Simulation summary

Task: estimate the HSE result for Ta on Mo's site beside a vacancy of S in free-standing monolayer 2H-MoS2.
Answer: most stable charge with Fermi level in mid gap -1 e, highest stable charge 0.00 e and lowest stable charge -1 e

Q: What does rev-vdW-DF2 give for interstitial S inside the layer in free-standing monolayer 2H-WS2?
A: The most stable charge with Fermi level in mid gap is 0.00 e.

Q: What does HSE give for the Se-vacancy defect in a free-standing WSe2 monolayer (2H, tensile strain ε_xx = ε_yy = 2%)?
A: The most stable charge with Fermi level in mid gap is 0.00 e, the highest stable charge is 0.00 e and the lowest stable charge is -1 e.

Task: estimate the dielectric-dependent range-separated hybrid r2SCAN result for Nb_Mo defect in a free-standing 2H-MoSe2 monolayer (remark: a charge is only barely stable).
Answer: most stable charge with Fermi level in mid gap -1 e, highest stable charge 1 e and lowest stable charge -1 e

Q: What does dielectric-dependent range-separated hybrid r2SCAN give for Ir on Mo's site in free-standing monolayer 2H-MoTe2 (remark: a charge is only barely stable)?
A: The most stable charge with Fermi level in mid gap is 0.00 e, the highest stable charge is 2 e and the lowest stable charge is -1 e.